Simulation summary

Compound; Symmetry; Case; Functional; Result; observed
tetragonal Cu₂CdSiSe₄; I4̄, #82; -; r2SCAN; mean effective mass m* of the heavier charge carrier 1.00 mₑ; -
ScPd2Sb; Fm-3m; -; r2SCAN; "density 8.90 g cm⁻³; E_coh 4.54 eV per atom; density of states at the Fermi level 0.324 per eV per atom"; -
monoclinic LiZr₂N₃; C2/m, #12; -; PBEsol, harmonic; "minimum PBEsol ω_opt at Γ (< 0 if imaginary) 87 cm-1; ω_max(Γ) (PBEsol, no NAC) 653 cm-1; lowest phonon frequency at cell-doubling q-points (PBEsol, negative if imaginary) 58 cm-1; PBEsol minimum phonon frequency ω_min (negative if imaginary, otherwise set to 0) 0 cm-1; upper edge of the PBEsol phonon spectrum 667 cm-1; mean vibrational frequency calculated with the PBEsol functional 352 cm-1"; -
Ca4Al4Si4H3; P3m1; -; PBEsol; "density 2.42 g cm⁻³; density of states at the Fermi level 0.28 per eV per atom"; -
orthorhombic GaTeCl; Pnnm, #58; -; an independent-particle absorption spectrum (r²SCAN+rVV10, shifted to HSE06's gap); "Δn at 589 nm 0.381; n(589 nm) 2.60; calculated absorption onset relative to the band gap 0.15 eV"; -
tetragonal Ba₄SbAsO; I4mm, #107; -; HSE06; calculated E_gap 1.20 eV; -
alpha-CsCl; Pm-3m; -; r2SCAN; electronic dielectric constant 2.77; electronic permittivity = 2.6 (square of refractive index)
tetragonal Li₂SrSiS₄; I4̄2m, #121; -; r²SCAN, of the electrons alone, at long wavelengths; "RI 2.074; optical anisotropy Δn 0.000"; -
rhombohedral LaMoN₃; R3c, #161; temperature: 300, grain: 50; Boltzmann equation in r²SCAN; "average κL at 300 K (BTE, r2SCAN) 5.22 W/(m·K); κL (r2SCAN, T = 300 K, grain size 50 nm) 3.5 W/(m·K)"; -
tetragonal Mg₂PdIn; P4/mmm, #123; -; r²SCAN+rVV10, for the best-conducting or the mean polarisation; first plasmon energy Ep (best-conducting or mean polarisation) 12.69 eV; -
monoclinic RhPoBr; C2/m, #12; -; HSE06; calculated E_gap 1.24 eV; -
cubic Tl₃VS₄; I4̄3m, #217; -; HSE06 with spin-orbit coupling; "minimum direct gap minus fundamental gap from HSE06 with spin-orbit coupling 0.11 eV; decrease in the HSE06 bandgap on including SOC 0.15 eV"; -
monoclinic Au₄HgPbSb₂; Pm, #6; -; r2SCAN; net magnetization 0.00 Bohr magnetons per atom; -
rhombohedral Ba₂Ga₂Se; R3̄m, #166; -; r²SCAN+rVV10, from the Fermi surface; mean free-carrier plasma frequency ωpl 1.98 eV; -
orthorhombic RaBaPb₂; Amm2, #38; -; r2SCAN; net magnetization 0.00 Bohr magnetons per atom; -
tetragonal LaYFe₄B₄; P4/mmm, #123; -; PBE; "largest atomic magnetic moment 0.70 μB; net magnetization 0.00 T; spin polarization ratio at the Fermi energy (absolute value) 0.0 %; energetic preference for ferromagnetism over the lowest-lying alternative ordering -5 meV per magnetic atom"; -
orthorhombic YGe₃; Cmcm, #63; -; r²SCAN+rVV10; net magnetization 0.00 Bohr magnetons per atom; -
cubic NiGeS; P2₁3, #198; -; r2SCAN; calculated E_gap 0.12 eV; -
orthorhombic MnAlSi; Fdd2, #43; -; r²SCAN+rVV10; calculated E_gap 0.55 eV; -
Ni2MnIn; Fm-3m; -; r2SCAN; "density 8.71 g cm⁻³; signed distance to the hull of all other phases (positive above) 49 meV atom⁻¹; E_coh 3.94 eV per atom; density of states at the Fermi level 0.83 per eV per atom"; -
LaTh2; P-3m1; -; linear response in r²SCAN; e-ph coupling parameter λ from the r²SCAN meta-GGA 1.34; -
hexagonal Ca₃Ag₂ZnPb₃; P6̄m2, #187; -; r2SCAN; net magnetization 0.00 Bohr magnetons per atom; -
tetragonal Na₃PO₄; -; -; r2SCAN; "density 2.79 g cm⁻³; signed distance to the hull of all other phases (positive above) -149 meV atom⁻¹; E_coh 4.62 eV per atom"; cohesive energy = 3550.7 kJ/mol, or 4.6 eV per atom (enthalpy of atomisation at 298 K)
orthorhombic Na₂GeO₂S; Cmc2₁, #36; -; a learned potential, which relaxed it where DFT didn't; "relaxed volume (MLIP only) 17.06 Å3/atom; MLFF formation energy at the MLFF-optimized geometry -1.635 eV per atom; energy above hull after MLIP-only relaxation 95 meV atom⁻¹"; -
tetragonal Zn₂NF; P4₁2₁2, #92; -; r²SCAN+rVV10; E_f -1.02 eV per atom; -
monoclinic Tl₂TeO₄; C2/c, #15; -; r2SCAN; average volume per atom 17.6 Å3/atom; -
Na2HgI4; I-42m; -; r²SCAN, of the electrons alone, at long wavelengths; "optical anisotropy Δn 0.128; RI 1.888"; -
monoclinic LiBePdBr₅; C2/m, #12; -; r2SCAN; electronic dielectric constant 4.28; -
rhombohedral NaGeBO₄; R3c, #161; -; r²SCAN, of the electrons alone, at long wavelengths; "optical anisotropy Δn 0.010; RI 1.548"; -
In2SeS2; I41md; -; r²SCAN+rVV10; net magnetization 0.00 Bohr magnetons per atom; -
orthorhombic V₂C; Pnnm, #58; -; r2SCAN; E_f -0.57 eV per atom; V2C (phase not stated): formation enthalpy = -147.5 kJ/mol (298 K)
monoclinic RbAuI₂Br₂; P2₁/c, #14; -; r²SCAN+rVV10, averaged at 300 K; direction-averaged hole mass 0.99 mₑ; -